DFT results

Crystal  System  Theory  Remark  Energy change on moving the solute from a substitutional site in bulk CuAl₂ to the most stable segregation site [eV]
Si substituting for Al at the (211) twin boundary in θ-CuAl2  one solute atom per 0.74 nm²  PBEsol  not checked against measurements  -0.08